## bare monoclinic HfO2(001), Ru atom (bonded to 7 C, and to O of the surface) of intact adsorbed Ru(EtCp)2, coverage 0.95 per nm²
r2SCAN ΔSCF on r2SCAN+rVV10 geometries results
remark: not checked against measurements; the surface is metastable, as it has a lower form; partly dissociated, with a bond stretched by over 18%; a bond of the surface opens; less sure for a transition metal in a compound
core-level Ru 3d5/2 binding-energy shift (relative to Ru bonded to 10 C in gaseous Ru(EtCp)2): 0.52 eV
initial-state part of the Ru 3d5/2 shift (relative to Ru bonded to 10 C in gaseous Ru(EtCp)2): 1.41 eV
final-state (screening) part of the Ru 3d5/2 shift (relative to Ru bonded to 10 C in gaseous Ru(EtCp)2): -0.89 eV

## Ir(111) slab with a p(2×2) array of O adatoms in threefold fcc positions (¼ monolayer), Ru atom (in C7H9Ru; bonded to 5 C, and to O and 3 Ir of the surface) of the adsorbed product of the step Ru(EtCp)2 → Ru(EtCp)* + EtCp*, surface coverage 0.98 nm⁻²
RPBE ΔSCF on r2SCAN+rVV10 geometries results
remark: not checked against measurements; the product may have lower forms; less sure for a transition metal in a compound
core-level Ru 3d5/2 binding-energy shift (relative to Ru bonded to 10 C in gaseous Ru(EtCp)2, after adding the adsorbate-free surface's work function): 0.04 eV

## bare Si0.5Ge0.5(100), with buckled dimers (p(2×2)), Ru atom (bonded to 8 C, and to Si and Ge of the surface) of intact adsorbed RuCp2, coverage 0.82 per nm²
r2SCAN ΔSCF on r2SCAN+rVV10 geometries results
remark: not checked against measurements; one random arrangement of the alloy; partly dissociated, with a bond stretched by over 18%; less sure for a transition metal in a compound
core-level Ru 3d5/2 binding-energy shift (relative to Ru bonded to 10 C in gaseous RuCp2): -0.25 eV
initial-state part of the Ru 3d5/2 shift (relative to Ru bonded to 10 C in gaseous RuCp2): 2.13 eV
final-state (screening) part of the Ru 3d5/2 shift (relative to Ru bonded to 10 C in gaseous RuCp2): -2.38 eV